First-principles data

Formula & Case & Theory & Remark & Quadrupole coupling C_Q of ¹¹⁵In [MHz] \\
\hline
low-density amorphous InGaZnO$_{4}$ (5.24 g/cm³) & In atom (bonded to 6 O at 2.06 to 2.32 Å), no defects, quench #3 & r2SCAN with semicore states & such values missed their lab check, which had only other elements; a learned potential made the glass & -114 \\